orthorhombic Ta$_{5}$W (Cmmm) was studied in PBEsol, where its phonon-limited resistivity at 300 K equals 13.8 μΩ cm.

Within LDA+SOC, InGaAl₃N₅ (Imm2, No. 44) is found to have a calculated band gap of 2.01 eV.

Sc2HfTe4 (Cmmm) was studied in r2SCAN+SOC, where its volume equals 28.1 Å³/atom.

trigonal Cd$_{5}$ZnSe$_{3}$Te$_{3}$ (P3m1) was studied in r2SCAN, where its lowest optical phonon at the zone centre (negative if imaginary) equals 19.72 cm⁻¹, its mean lattice thermal conductivity at 300 K equals 3.849 W/(m K), its lattice thermal conductivity across the c axis at 300 K equals 4.149 W/(m K) and its mean lattice thermal conductivity at 300 K with a single isotope of each element equals 3.900 W/(m K).

cubic LiCu$_{2}$Si (Fm-3m) was studied in WC (remark: without LO-TO splitting), where its top optical phonon equals 468 cm-1.

Within PBEsol+SOC, monoclinic CaMn$_{2}$P$_{2}$ (P2$_{1}$/m) (remark: doubtful) is found to have a net moment of 0.35 μB/atom.

Within rVV10, monoclinic HfZrS$_{3}$Se (Pm) is found to have an energy of formation of -1.60 eV/atom.

In2SnTe5 (P1) was studied in r2SCAN (remark: doubtful), where its hole mass (harmonic mean over directions) equals 0.456 m_e.